First-principles data

Q: What does r²SCAN give for orthorhombic BaCuF4 (#36) (at 300 K)?
A: The median mean free path Λ of thermal energy carriers is 7.8 nm, the median heat-carrier speed is 2.1 km/s and the τ_median of heat-conducting phonons is 3.1 ps.

Q: What does HSE06+SOC give for free carriers (electrons) in tetragonal Sr2PtTiO6 (#87)?
A: The peak thermoelectric power factor per relaxation time at 300 K is 19 ×10¹⁰ W/(m K² s), the peak thermoelectric power factor per relaxation time at 600 K is 54 ×10¹⁰ W/(m K² s) and the peak thermoelectric power factor per relaxation time at 900 K is 88 ×10¹⁰ W/(m K² s).

Task: estimate the r²SCAN result for tetragonal Zr3Al2 (#136).
Answer: Tc using a Morel–Anderson pseudopotential μ* of 0.10 9.7 K and Tc using a Morel–Anderson pseudopotential μ* of 0.16 6.5 K

Task: estimate the r2SCAN+rVV10 result for monoclinic AuS (#12) (at 300 K).
Answer: phonon frequency at 50% of cumulative κ_lat (grain size 100 nm) 64 cm⁻¹ and phonon frequency at 90% of cumulative κ_lat (grain size 100 nm) 130 cm⁻¹